Computed values

protonolysis reaction Pt(CH<sub>3</sub>)<sub>2</sub>(CO)<sub>2</sub>(g) + CH<sub>3</sub>CH<sub>2</sub>OH(g) → Pt(CH<sub>3</sub>CH<sub>2</sub>O)(CH<sub>3</sub>)(CO)<sub>2</sub>(g) + CH<sub>4</sub>(g) by transition-state theory with Eckart tunneling on r2SCAN-D4//ωB97X-D3(BJ) (remark: the same calculation in ωB97M-V missed its lab check on rates) => log10 of the rate constant in cm³ molecule⁻¹ s⁻¹ (100 °C, high-pressure limit) -33.5, log10 of the rate constant in cm³ molecule⁻¹ s⁻¹ (200 °C, high-pressure limit) -29.8, log10 of the rate constant in cm³ molecule⁻¹ s⁻¹ (300 °C, high-pressure limit) -27.3, log10 of the rate constant in cm³ molecule⁻¹ s⁻¹ (400 °C, high-pressure limit) -25.5
BH<sub>2</sub>I/Mo(111) adsorption system by optB88-vdW//rev-vdW-DF2 (remark: the same calculation in rev-vdW-DF2 missed its lab check on binding energies; some starts fell apart, so it may be short-lived) => harmonic free energy of adsorption at 10 Pa (200 °C) 0.46 eV, harmonic free energy of adsorption at 10 Pa (300 °C) 0.69 eV, harmonic free energy of adsorption at 10 Pa (400 °C) 0.90 eV
C replacing O, plus added H, near the interface of an amorphous Al<sub>2</sub>O<sub>3</sub> layer on amorphous In<sub>3</sub>GaZn<sub>2</sub>O<sub>8</sub>, 2.3 Å deep in a-In<sub>3</sub>GaZn<sub>2</sub>O<sub>8</sub>, measured from interface 1 by HISS (remark: one site in one model; a nearby site is lower; a lower state of another sort isn't counted; includes a wider rearrangement of the stack; the passivant doesn't stay bonded at the defect; an unsure charge correction; not checked against measurements) => binding energy (positive if bound) relative to a free H atom (Fermi level at the CBM of amorphous In3GaZn2O8) 3.02 eV
Cs adatom on free-standing 1L 1H-MoSe<sub>2</sub> with one top-face Se atom exchanged for O by r2SCAN+rVV10 (remark: this method missed its lab check) => binding energy (at its deepest site, against the free atom, positive if bound) 2.51 eV, energy relative to the free atom (at the transition state for passing through) 7.75 eV, energy relative to bulk Cs (at its deepest site) -1.74 eV, energy relative to bulk Cs (at the transition state for passing through) 8.53 eV, energy relative to an adatom on the pristine sheet (at its deepest site) -0.68 eV, energy relative to an adatom on the pristine sheet (at the transition state for passing through) 9.58 eV
V on Si's site with added H near the interface of nitrided SiO2 on the polar faces of 4H-SiC, 3.1 Å into the 4H-SiC from interface 1, the Si face, (0001), of 4H-SiC against nitrided SiO2 by r²SCAN (remark: one site in one model; not checked against measurements) => transition level above valence band of 4H-SiC (+2/+1) 0.59 eV, transition level above valence band of 4H-SiC (+1/0) 1.12 eV, transition level above valence band of 4H-SiC (0/-1) 1.71 eV, transition level above valence band of 4H-SiC (-1/-2) 2.10 eV
cubic Dy$_2$O$_3$, Ag dopant on a Dy site, 8a site, CN = 6 (O), d$_{avg}$ = 2.28 Å by HSE (remark: less sure for a partly filled d or f shell; the host's gap may be too narrow) => transition level above valence band (-1/-2) 2.50 eV, transition level below conduction band (-1/-2) 2.96 eV
the reaction TiF4* → TiF3* + F* on Al-terminated γ-TiAl(110) precovered with 6.6 C2H5 per nm², 1.37 nm² cell by rev-vdW-DF2 (remark: this method missed its lab check on clean surfaces' barriers; the surface itself rearranges; the layer rearranges into a higher form than its reference, and a lower one may exist; may include a further rebuilding of the surface) => activation barrier from the adsorbed reactant 0.18 eV, energy of the transition state less that on the clean surface, both relative to the gas 1.50 eV
hexagonal Ti (titanium) [P6<sub>3</sub>/mmc], free-standing wire, 1.03 nm across and running along [2-1-10],, longitudinal transport at 300 K, 14 atoms per period, from projections onto atom-centered spheres by r²SCAN (remark: a lower magnetic state may have been missed; magnetic here, unlike the bulk, perhaps spuriously) => share of the ballistic conductance (on the undercoordinated atoms) 77.0 %
F on N's site in a stack of amorphous HfO2 between TiN(001) electrodes, in the electrode's outer plane at interface 1, at a site bonded to 5 Ti, 8.6×10¹³ per cm² by GGA-PBEsol (remark: one site in one model) => Bader charge of the F atom -0.85 e
amorphous In-Ga-Zn-O (In:Ga:Zn = 1:1:4), O atom (bonded to 1 In, 1 Ga and 2 Zn; 3.25 Å from the defect) at an O vacancy (charge +2; the missing O was bonded to 1 In, 1 Ga and 2 Zn; nearest metals Zn at 2.1 Å, Zn at 2.3 Å, Ga at 2.3 Å, In at 2.6 Å and Ga at 2.9 Å) by r²SCAN (remark: not checked against measurements; a learned potential made the glass; without the cell's charged background, about 0.2 eV higher per unit of positive charge; with the core hole its sign may differ) => initial-state O 1s binding-energy shift (relative to its element's mean in the defect-free film) 0.56 eV, initial-state O 1s binding-energy shift (relative to the same atom without the defect) 0.28 eV
cubic yttria [Ia-3], Si<sub>Y</sub> defect, Y site in a shell of 6 O, mean radius 2.28 Å, charge states -1 and -2 with net moments of 0 μB and 1 μB respectively, the -1 state being metastable by DD-r2SCAN (remark: it has rearranged away from the named sites) => transition level above valence band (-1/-2) 5.50 eV, transition level below conduction band (-1/-2) 1.31 eV
clean (10-10) facet of AlN, ordered monolayer of the sulfonic acid C8H18O3S (R-SO3H → RSO3* + H*, R = octyl, H* on a surface anion), surface density 2.59 molecules per nm², 2 in each cell by r2SCAN+rVV10 on rev-vdW-DF2 geometries (remark: this kind of calculation missed its lab check; such changes were mostly too negative) => change in work function on coating (the step in the vacuum level, with no band bending) -0.29 eV
alpha-aluminum oxide, V<sub>O</sub>–V<sub>O</sub> center, net spin moment: 1 μB for charge -1, 0 μB for charge -2 by HISS (remark: this method missed its lab check) => transition level above valence band (-1/-2) 8.26 eV, transition level below conduction band (-1/-2) 1.18 eV
reaction Si<sub>2</sub>H<sub>6</sub>* + F* → SiH<sub>3</sub>SiH<sub>2</sub>* + HF* on Si-terminated tetragonal MoSi<sub>2</sub>(112) precovered with 14.5 F per nm², slab area 1.24 × 10⁻¹⁴ cm² per cell by rev-vdW-DF2 (remark: this method missed its lab check on clean surfaces' barriers; the surface itself rearranges; an adsorbed state may be short-lived; the layer rearranges into a higher form than its reference, and a lower one may exist; the layer has a lower arrangement that the search missed; the barrier may be too high, as the path starts above the reactants' lowest state; may include a further rebuilding of the surface) => reverse activation barrier from the separately adsorbed products 1.52 eV
amorphous Ga-Zn mixed oxide with a molar Ga-to-Zn ratio of 1:2, O atom (neighbours Ga at 1.92 Å (which has 4 O), Ga at 1.93 Å (4 O), Zn at 1.94 Å (3 O); 2.93 Å from the defect) at an O vacancy holding one H (charge +1; as H on metal; the missing O was bonded to 1 Ga and 3 Zn; nearest metals Ga at 1.9 Å, Zn at 2.0 Å, Zn at 2.5 Å, Zn at 2.6 Å and Zn at 3.5 Å) by LAK ΔSCF on r2SCAN geometries (remark: not checked against measurements; a learned potential made the glass; without the cell's charged background, about 0.2 eV higher per unit of positive charge) => core-level O 1s binding-energy shift (relative to its element's mean in the defect-free film) 0.31 eV
gas-phase reaction Hf(N(CH3)2)3Cp + cyclo[CH2SiH2CH2SiH2] → Hf(CH2SiH2CH2SiH2(cyclo[CHCHCHCHCH]))(N(CH3)2)3, second reactant: a molecular model of a carbosilane ring of two Si; surface modeled: a low-k organosilicate by transition-state theory with Eckart tunneling on ωB97M-V//ωB97X-D3(BJ) (remark: not checked against measurements; another of the model's groups binds in the highest saddle, which may lie too low) => log10 of the rate constant in cm³ molecule⁻¹ s⁻¹ (100 °C, high-pressure limit) -43.9, log10 of the rate constant in cm³ molecule⁻¹ s⁻¹ (200 °C, high-pressure limit) -37.9, log10 of the rate constant in cm³ molecule⁻¹ s⁻¹ (300 °C, high-pressure limit) -34.0, log10 of the rate constant in cm³ molecule⁻¹ s⁻¹ (400 °C, high-pressure limit) -31.3
diamond (space group Fd-3m) doped with 1.56 at.% substitutional antimony on carbon sites (2.8×10²¹ atoms/cm³), periodic dopants in charge state q = 0, undoped lattice parameters from r2SCAN, w/o SOC by r²SCAN (remark: the same calculation in HSE06 missed its lab check) => calculated change in the band gap on doping (between the host-like band edges) -0.333 eV
pseudomorphic Si0.5Ge0.5 on Si(001), Ge atom (bonded to 2 Si at 2.40 to 2.65 Å and 2 Ge at 2.45 to 2.51 Å; 2.1 Å from the defect's centre; 4.6 Å into the Si0.5Ge0.5 from the interface) at a Ge vacancy (charge -2; 3.5 Å into the Si0.5Ge0.5 from the interface) in a stack by PBEsol ΔSCF on HSE06 geometries (remark: atoms' shifts narrowly missed their lab check; one small model of the interface) => core-level Ge 2p binding-energy shift (relative to the mean line inside the Si0.5Ge0.5 without the defect) -0.74 eV, initial-state part of the Ge 2p shift (relative to the mean line inside the Si0.5Ge0.5 without the defect) -0.64 eV, final-state (screening) part of the Ge 2p shift (relative to the mean line inside the Si0.5Ge0.5 without the defect) -0.10 eV
bare Co(0001), ordered monolayer of the carboxylic acid C7HF5O2 (R-COOH → RCOO* + ½ H2, R = pentafluorophenyl), 3.17 molecules per nm², 2 per cell by r2SCAN+rVV10 on rev-vdW-DF2 geometries (remark: not checked against measurements; uncertain by about 0.2 μB) => change in the ferromagnetic slab's spin moment on coating 0.2 μB per molecule
a-SiO<sub>2</sub> with a low mass density, reaction Si-O + NH3 → Si-NH2 + H-O of one molecule with one Si-O bond, at one 1.63 Å bond picked for a low transition state and for a low product, with the attacked Si bonded to 4 O, and the leaving O to 2 Si at an angle of 160° to the bond, with the molecule beside it, before it reacts by r2SCAN+rVV10 (remark: the glass is a bond-switching model) => Bader charge of the attacked Si 3.26 e, Bader charge of the leaving O -1.64 e, Bader charge of the molecule's N -1.33 e, Bader charge of the transferred H 0.45 e
zinc-blende boron nitride, Mg<sub>B</sub>–Mg<sub>B</sub> center, charge 0, spin 1, about C2v symmetry, nucleus: N with 3 B at 1.50 to 1.51 Å and 1 Mg at 1.81 Å, 3.05 Å from the atom with the most spin, mean of 4 alike by HSE (remark: probably depends on the cell's size) => principal ¹⁴N hyperfine value (smallest in size) -0.46 MHz, principal ¹⁴N hyperfine value (middle in size) -0.56 MHz, principal ¹⁴N hyperfine value (largest in size) 6.30 MHz, core-polarization part of the isotropic ¹⁴N hyperfine coupling -2.39 MHz
TiI4(ads) → TiI3(ads) + I(ads) on Al3Ti(110) (Al termination, Ti precoverage 17.9 nm⁻²), 1.4 nm² surface supercell by harmonic transition-state theory on rev-vdW-DF2 (remark: this method missed its lab check on clean surfaces' barriers; the program warned about an electronic state; may be too fast, as any rise to the separated fragments isn't counted) => log10 of the reaction probability per collision from the gas (300 °C) 0.0
the aqueous cleavage of the Si-Si bond of SiH(OSiH3)2-SiH3 (a cluster model of silicon's native oxide) by water (helped by NH3), 3 further explicit waters, etchant at 1 mol/L, associative path by ωB97M-V/C-PCM//B3LYP-D4 (remark: this method missed its lab check) => Gibbs energy barrier at 25 °C (largest rise from the reactants or any minimum reached first) 56.6 kJ/mol, log10 of the Eyring rate per bond in s⁻¹ (25 °C, 1 mol/L of etchant) 2.9
association complex formed by HfH<sub>2</sub>F<sub>2</sub> and BH<sub>3</sub> in the gas phase before they exchange ligands to yield HfH<sub>3</sub>F and BH<sub>2</sub>F, in the singlet electronic state by ωB97X-D3(BJ) => entropy at 298 K and 1 bar relative to the separated reactants -142.2 J/(mol K), Hf-B distance (additional bond between the two reactants) 2.30 Å, Hf-B Mayer bond order (additional bond between the two reactants) 0.53, Hf-H distance (additional bond between the two reactants) 2.13 Å, Hf-H Mayer bond order (additional bond between the two reactants) 0.27, H-B distance (additional bond between the two reactants) 1.25 Å
the aqueous conversion of [Zn(C2H2N3)(C2H3N3)(H2O)4]⁺ (octahedral, singlet, ligand bound by 2 ring N, protonated at ring N) to [Zn(C2H3N3)2(OH)(H2O)]⁺ (tetrahedral, singlet, ligand bound by 2 ring N, protonated at ring N ×2), balanced by liquid water; ligand, in any protonation state: 1,2,4-triazole by LC-ωPBE-D3(BJ)/SMD//B3LYP-D4 with no outer waters (remark: not checked against measurements) => standard Gibbs energy change at 25 °C -22.2 kJ/mol
Sc-substituted GaAs (F-43m, 1.56% Sc occupancy on the Ga site, 3.4×10²⁰ cm⁻³), periodic dopants in charge state q = 0, undoped lattice parameters from r2SCAN, w/o SOC by r²SCAN (remark: not checked against measurements) => number of free carriers per dopant in the host's bands 0.00
Si–H bond-breaking reaction of the model silicon cluster SiH(SiH<sub>3</sub>)(OH)-H with water in the aqueous phase, 3 additional explicit water molecules, pure water, associative mechanism by r2SCAN-D4/SMD//B3LYP-D4 (remark: this method missed its lab check) => Gibbs energy of the reactant complex relative to the separated reactants (25 °C) 11.2 kJ/mol, Gibbs energy of the intermediate relative to the separated reactants (adduct, 25 °C) 80.1 kJ/mol, Gibbs energy of the second transition state relative to the separated reactants (Si-H breaks and H transfer, 25 °C) 77.5 kJ/mol, Gibbs energy of the product complex relative to the separated reactants (25 °C) -77.3 kJ/mol
tetragonal (P42/nmc) HfO2 with S on 3.12% of the anion sites, stress-free, Hf32O62S2 cell by r2SCAN+rVV10 (remark: the tetragonal cell is distorted, and is tetragonal only on average) => density 10.344 g/cm³, effective polar phonon frequency 254 cm-1
inward O diffusion at Al-terminated θ-CuAl<sub>2</sub>(001), weakest-bound of 4 O adatoms per supercell (5.5 atoms/nm²), from its preferred subsurface site in the top 2.15 Å to its preferred site 2.15 to 5 Å below the surface, others still adsorbed by RPBE on rescaled rev-vdW-DF2 geometries (remark: not checked against measurements; not the effective barrier, as the route passes a lower minimum that would trap the atom) => energy of the saddle point relative to the starting site (without zero-point energy) 1.45 eV
rs-GaN with 25 cation% Mg and 25 cation% Sn, zero external stress, random alloy modelled by one Ga<sub>24</sub>Mg<sub>12</sub>Sn<sub>12</sub>N<sub>48</sub> SQS by r2SCAN+rVV10 (remark: not checked against measurements) => lattice constant a 4.346 Å
a bilayer of SnSSe (S-Sn-Se from the bottom) on HfSe2 with its upper layer shifted 5/6 of the cell's long diagonal from AbC CaB stacking, sites lettered from the bottom, anions in capitals, strained to a common lattice, AbC AbC is at 1/3 by r2SCAN+rVV10 (remark: not checked against measurements) => energy relative to AbC AbC stacking 56.75 meV per unit cell, interlayer spacing between the facing atomic planes 3.484 Å, electrostatic potential step (vacuum above minus below) 325.2 mV
amorphous Ga-Zn mixed oxide with a molar Ga-to-Zn ratio of 2:1, O atom (bonded to 2 Ga and 1 Zn at 1.83 to 1.98 Å), non-defective cell, melt-quench realization 6 by r²SCAN (remark: such values missed their lab check; a learned potential made the glass) => quadrupole coupling C_Q of ¹⁷O 6.40 MHz, field-gradient asymmetry η 0.31